DFT results

VASP (PBE) run on Sb in Ag at 290 °C and −1.5 GPa (remark: positive pressure is hydrostatic tension) finished: relaxation volume of the solute = 7.69 Å3, jump attempt frequency = 1.93 THz, solute diffusion activation energy = 1.37 eV, base-10 logarithm of the solute diffusivity D in cm²/s = -14.20